Simulation summary

Task: estimate the r2SCAN+rVV10 result for a surface Ni atom (bonded to 4 Si, and to Si of the adsorbate; level with the adsorbate-free surface's top heavy atom) beside reacted Si2Cl6 (split into Cl4Si2 (on Ni and Si) and 2 × Cl (on Si)) on bare NiSi (010) substrate (Pnma axes, b < a, c) (adsorbed at an areal density of 0.89/nm²) (remark: the thin slab distorts; the surface is metastable, as it has a lower form; other products may be lower).
Answer: shortest bond length Ni-Si 2.22 Å, longest bond length Ni-Si 2.29 Å and bond length Ni-Si (to the adsorbate) 2.20 Å